## MgO (Fm-3m), Al on Mg's site next to Na on Mg's site, charge 0, atom: O with 1 Al at 1.94 Å, 4 Mg at 2.02 to 2.27 Å and 1 Na at 2.22 Å, 1.9 Å from the defect
r2SCAN ΔSCF results
remark: such values missed their lab check
O 1s core-level shift (CLS) referenced to the ideal bulk crystal: 0.02 eV
O 1s BE shift due to initial-state effects, relative to the perfect lattice: 0.00 eV
final-state contribution to the O 1s core-level shift relative to the perfect crystal: 0.02 eV

## amorphous InZnO_x (In/Zn = 5/1), In atom (neighbours O at 2.07, 2.14, 2.15, 2.15 and 2.19 Å; nearest metal Zn at 3.02 Å; 2.54 Å from the defect) at an O vacancy (charge +2; the missing O was bonded to 2 In and 1 Zn; nearest metals Zn at 2.1 Å, In at 2.5 Å, In at 2.5 Å, Zn at 2.6 Å and In at 3.4 Å)
r2SCAN ΔSCF results
remark: not checked against measurements; a learned potential made the glass; without the cell's charged background, about 0.2 eV higher per unit of positive charge
In 3d core-level binding energy shift relative to the In average in the defect-free film: -0.04 eV

## SrHfO3 perovskite (2 Bi_Sr + 1 Sr vacancy per 8 f.u.), configuration: lowest-energy found, stress: none, space group: Pm, axes: pseudocubic (a ≤ b ≤ c)
r2SCAN+rVV10 results
remark: this method missed its lab check; the cell is polar, so this may be a frozen ferroelectric's response
soft-mode wavenumber along a: 63 cm-1
soft-mode frequency along the b axis: 202 cm-1
wavenumber of the soft transverse optical phonon polarised along c: 57 cm-1
a-axis soft-mode contribution normalized to the a-axis ionic dielectric constant: 0.18
ratio of the soft-mode dielectric strength to the ionic permittivity along b: 0.09
proportion of the ionic dielectric response along c arising from the soft phonon: 0.18

## rhombohedral aluminum fluoride, Pb-on-Al substitution
HSE06 results
remark: spin-orbit coupling matters here, and is left out; the host's gap may be too narrow; this method missed its lab check
donor level (+/0) above Ev: 4.31 eV
donor ionization energy (+/0): 6.23 eV
acceptor ionization energy (0/−): 5.05 eV
acceptor level (0/−) below Ec: 5.49 eV

## interstitially incorporated Ag in amorphous Al2O3, q = +1, EF = Eg/2 above the VBM, average of the lowest-energy sites of all cells
r2SCAN+rVV10 on r2SCAN geometries results
remark: not checked against measurements; a learned potential made the glass; the glass settled further in some cells
solution energy with respect to elemental bulk Ag: 1.53 eV
solution energy relative to a free Ag atom: -1.64 eV

## near-interface V_O, SiO2 on Si-strained Si0.75Ge0.25(001), 0.9 Å into the Si0.75Ge0.25 from interface 1, total charge 0, reaction: among the atoms of Si-Si + NH3, a step that breaks N-H and forms Si-H
r2SCAN + harmonic transition-state theory results
remark: one path at one site in one model; a more direct path may be much lower; only H's modes are counted; no tunnelling; not checked against measurements
ratio of forward rate constants for H and D, kf(H)/kf(D), at 125 °C: 5.3
ratio of forward rate constants for H and D, kf(H)/kf(D), at 400 °C: 2.7
kinetic isotope effect on the reverse rate constant, kH/kD, at 125 °C: 2.0
kinetic isotope effect on the reverse rate constant, kH/kD, at 400 °C: 1.7

## polar Pca2_1 Hf0.5Zr0.5O2(111) slab between the (0001) faces of two ruthenium electrodes shorted together, 6 cation planes thick, ordered alloy, hcp Ru strained to fit the film, abrupt single-domain model, polarization counted from cubic fluorite, with Hf in place of all the outermost cations at its top interface, polarized toward the top interface, planes counted from the interface that the polarization points away from
r2SCAN+rVV10 results
remark: not checked against measurements
average cation Bader charge in cation layer 1: 2.57 e
average cation Bader charge in cation layer 2: 2.67 e
average cation Bader charge in cation layer 3: 2.67 e
average cation Bader charge in cation layer 4: 2.67 e
average cation Bader charge in cation layer 5: 2.67 e
average cation Bader charge in cation layer 6: 2.52 e

## amorphous In2O3, O atom (bonded to 4 In; 2.81 Å from the defect) at interstitial H (charge -1; as a hydroxyl; nearest metals In at 2.5 Å, In at 2.6 Å, In at 2.8 Å, In at 2.8 Å and In at 3.0 Å)
r2SCAN results
remark: such values missed their lab check; a learned potential made the glass; it may ionize in a larger cell; metals trap two of the electrons, and in HSE06 such forms are almost never as stable as charge +1; includes a lasting rearrangement of the glass
oxygen-17 quadrupolar coupling C_Q: 1.52 MHz
asymmetry parameter of the nuclear quadrupole interaction: 0.89